{"formula": "clean 4H-SiC(11-20) after uptake of 7.5 HBr/nm²", "case": "removal of one surface atom as SiBr4(g), 1.07 nm² cell", "xc": "HSE06//r²SCAN+rVV10", "remark": "not checked against measurements; an upper bound", "removal energy at the easiest site found, with any ligands taken from the surface [eV]": 7.75}
{"formula": "reconstructed hydroxylated tetragonal SrTiO3(001), SrO-terminated, with OH bridging two Sr and lattice OH, after replacing 5.0 OH per nm² by Br", "case": "removal of one surface atom as SrBr2(g), 1.21 nm² cell", "xc": "r²SCAN+rVV10", "remark": "not checked against measurements; a rebuilt layer, which a real surface needn't reach; an upper bound", "removal energy at the easiest site found, with any ligands taken from the surface [eV]": 3.90}
{"formula": "Ge(110):H with one H on every top-layer Ge atom, after uptake of 2.9 HCl per nm²", "case": "removal of one surface atom as GeHCl2(g), 1.36 nm² cell", "xc": "rev-vdW-DF2//r²SCAN+rVV10", "remark": "not checked against measurements; a rebuilt layer, which a real surface needn't reach; an upper bound", "removal energy at the easiest site found, with any ligands taken from the surface [eV]": 2.74}